compound, system, theory, result
α-mercury(II) sulfide, "-3% biaxial strain in the (0001) plane, other dimensions held", LDA, "hole mass (harmonic mean over directions) 0.499 m_e; energy relative to the unstrained cell 13.15 meV/atom; mean in-plane stress, positive in tension -3.243 GPa"
matlockite-type SrFBr, +3.6% shear strain between [001] and [110], LDA, hole mass (harmonic mean over directions) 1.105 m_e; energy relative to the unstrained cell 2.702 meV/atom; shear stress 1.192 GPa